Calculated properties

Crystal & System & Method & Remark & Quadrupole coupling C_Q of ¹⁷O [MHz] \\
\hline
low-density non-crystalline InGaZnO$_4$ (mass density 5.53 g/cm³) & O atom (bonded to 1 In and 2 Ga; 3.73 Å from the defect) at interstitial H (charge -1; as H on metal; nearest metals Zn at 1.6 Å, Zn at 1.7 Å, Zn at 2.9 Å, Zn at 3.1 Å and In at 3.3 Å) & LAK on r²SCAN geometries & such values missed their lab check; a learned potential made the glass; usually not the lowest form at this charge & 4.87 \\